Calculated properties

When the reaction Al-N + H2 → Al-H + H-N of one molecule with one Al-N bond in non-crystalline Al3O3N (at one 1.92 Å bond picked for a low transition state, with the attacked Al bonded to 1 O and 3 N, and the leaving N to 4 Al at angles of 101°, 106° and 133° to the bond, in the product) is calculated with r2SCAN+rVV10 (remark: a learned potential made the glass; other bonds change too), the distance from the attacked Al to the leaving N is 3.20 Å, the distance from the attacked Al to the molecule's attacking H is 1.66 Å, the distance from the molecule's attacking H to the transferred H is 3.27 Å and the distance from the leaving N to the transferred H is 1.03 Å.